First-principles data

Formula	Space group	System	Method	Result
Ga₄GeS₄	Pa3̄	-	r2SCAN+rVV10	static dielectric constant 11.0
Ca2ZnAl3	R-3m	-	r²SCAN	width of the hyperbolic range of photon energy 0.00 eV; chroma C* 6; lightness L* 79; redness a* 5; yellowness b* -3; least plasma energy over polarisations 5.63 eV
K2GeF6	P-3m1	start: r²SCAN	G0W0 from r2SCAN	least direct gap by G0W0 from r2SCAN 11.54 eV; excess of the least direct gap over the band gap by G0W0 from r2SCAN 0.02 eV
Sr₅Ca₄C₉S₃	P2₁	-	r²SCAN	electronic permittivity 5.59; lowest optical vibration at Γ 37 cm⁻¹; highest vibration at Γ, with the longitudinal shift 1726 cm⁻¹
LiCdInO3	C2/m	-	r²SCAN	electronic permittivity 4.36; lowest optical vibration 35 cm⁻¹; highest vibration at Γ, with the longitudinal shift 572 cm⁻¹; frequency of Li in step with its own copies 264 cm⁻¹
K₂TaNbO₆	Cm	-	G0W0 from r2SCAN (with r2SCAN's spin-orbit coupling added)	calculated least direct gap by G0W0 with spin-orbit coupling 3.96 eV; calculated excess of the least direct gap over the band gap by G0W0 with spin-orbit coupling 0.25 eV
LiInGa	Pmma	-	GGA-PBEsol	magnetic moment 0.00 μB/atom
RhH2	R-3m	-	r²SCAN	magnetic moment 0.00 μB/atom
Pd₃TlBiS₂	R3̄m	-	r²SCAN	volume 20.5 Å³/atom
Ca₃B₂N₄	R3̄m	-	r²SCAN	volume 14.5 Å³/atom
Sr₆PdPt	Fm3̄m	-	GGA-PBE	density 3.13 g/cm³; energy above competing phases 165 meV/atom; cohesive energy 2.65 eV/atom; states at Fermi level 0.56 per eV per atom
TbPO₄	I4₁/amd	-	PBEsol, fully quasi-harmonic	mean linear thermal expansion at 300 K in the full quasi-harmonic approximation by PBEsol 4.4 10⁻⁶/K
KBeBr₂Cl	C2/m	-	r2SCAN+rVV10	static dielectric constant 6.3
NiAs-type CuSn	-	-	PBEsol with the coupling to phonons	Sommerfeld coefficient γ 2.00 mJ/(mol K²)
Y₂Pd₆B	Fm3̄m	-	GGA-PBEsol	volume 15.8 Å³/atom
Na₃AuTe₂	R3̄c	-	HSE	calculated least direct gap 3.10 eV